DFT results

PBEsol on HSE06 geometries predicts that a N(O)-N(O) pair in bixbyite In2O3 (Ia-3) (charge +3, spin 1/2, about C1 symmetry, nucleus: In with 4 O at 2.06 to 2.12 Å and 2 N at 2.34 to 2.40 Å, 2.4 Å from the atom with the most spin) (remark: the isotropic part lacks core polarization) has an isotropic part of the ¹¹⁵In hyperfine interaction of -5.82 MHz and a ¹¹⁵In anisotropic HF coupling A_aniso (A∥ = A_iso + 2A_aniso) of 5.68 MHz.
r2SCAN on HSE06 geometries predicts that the V(Zn) defect in InGaZnO4 (P2/m) (Ga and Zn ordered in rows, charge -1, spin 1/2, about Cs symmetry, nucleus: In with 6 O at 2.14 to 2.21 Å, 3.98 Å from the atom with the most spin) (remark: this charge is never the stable one; the isotropic part lacks core polarization) has an isotropic part of the ¹¹⁵In hyperfine interaction of -17.1 MHz and a ¹¹⁵In anisotropic HF coupling A_aniso (A∥ = A_iso + 2A_aniso) of -0.17 MHz.